Q: What does DFT (PBE) give for GaAlB2N4 (space group P1) (P1 site ordering, fraction of unlike pairs = 58%)?
A: The effective mass of electrons is 0.56 mₑ.